{"compound": "tetragonal Pd6AuSn", "space_group": "No. 123", "method": "r²SCAN", "ωp [eV]": 4.71, "vF,rms [×10⁵ m/s]": 4.49, "ρλ [×10⁻¹⁶ Ω m²]": 11.1, "ħω_p,min [eV]": 4.65, "largest principal value of ωp [eV]": 4.74, "ρλ along the most favorable axis [×10⁻¹⁶ Ω m²]": 10.5}
{"compound": "rhombohedral Sc2MgRh4In", "space_group": "No. 166", "method": "r²SCAN", "ωp [eV]": 4.31, "vF,rms [×10⁵ m/s]": 5.83, "ρλ [×10⁻¹⁶ Ω m²]": 16.4, "ħω_p,min [eV]": 4.29, "largest principal value of ωp [eV]": 4.32, "ρλ along the most favorable axis [×10⁻¹⁶ Ω m²]": 16.3}
{"compound": "triclinic C2H12FeN10O6", "space_group": "No. 2", "method": "r²SCAN+rVV10", "ωp [eV]": 0.67, "vF,rms [×10⁵ m/s]": 1.72, "ρλ [×10⁻¹⁶ Ω m²]": 205, "ħω_p,min [eV]": 0.12, "largest principal value of ωp [eV]": 1.14, "ρλ along the most favorable axis [×10⁻¹⁶ Ω m²]": 72.4}
{"compound": "hexagonal Ti6AuSb2", "space_group": "No. 189", "method": "r²SCAN", "ωp [eV]": 2.64, "vF,rms [×10⁵ m/s]": 2.58, "ρλ [×10⁻¹⁶ Ω m²]": 18.5, "ħω_p,min [eV]": 1.35, "largest principal value of ωp [eV]": 4.16, "ρλ along the most favorable axis [×10⁻¹⁶ Ω m²]": 7.57}
{"compound": "SrCaRh2N2", "space_group": "P-4m2", "method": "r²SCAN", "ωp [eV]": 5.15, "vF,rms [×10⁵ m/s]": 6.73, "ρλ [×10⁻¹⁶ Ω m²]": 12.8, "ħω_p,min [eV]": 2.25, "largest principal value of ωp [eV]": 6.10, "ρλ along the most favorable axis [×10⁻¹⁶ Ω m²]": 9.26}
{"compound": "Mn3Pt12Al", "space_group": "P4/mmm", "method": "r²SCAN", "ωp [eV]": 4.55, "vF,rms [×10⁵ m/s]": 3.94, "ρλ [×10⁻¹⁶ Ω m²]": 10.4, "ħω_p,min [eV]": 4.13, "largest principal value of ωp [eV]": 4.74, "ρλ along the most favorable axis [×10⁻¹⁶ Ω m²]": 9.67}
{"compound": "tetragonal YPt6Sb", "space_group": "No. 123", "method": "r²SCAN", "ωp [eV]": 2.75, "vF,rms [×10⁵ m/s]": 3.58, "ρλ [×10⁻¹⁶ Ω m²]": 28.5, "ħω_p,min [eV]": 2.73, "largest principal value of ωp [eV]": 2.80, "ρλ along the most favorable axis [×10⁻¹⁶ Ω m²]": 28.0}
{"compound": "K2ScPaSe4", "space_group": "P2/m", "method": "r²SCAN+rVV10", "ωp [eV]": 1.08, "vF,rms [×10⁵ m/s]": 1.87, "ρλ [×10⁻¹⁶ Ω m²]": 81.6, "ħω_p,min [eV]": 0.13, "largest principal value of ωp [eV]": 1.54, "ρλ along the most favorable axis [×10⁻¹⁶ Ω m²]": 43.0}